Simulation summary

Q: What does r2SCAN meta-GGA give for the neutral point defect La<sub>Ag</sub> in La<sub>2</sub>AgSi in P2<sub>1</sub>/m, monoclinic (supercell of 32 atoms)?
A: The density of electronic states g(E) within roughly 0.4 eV on either side of the Fermi level is 0.885 states/eV per atom.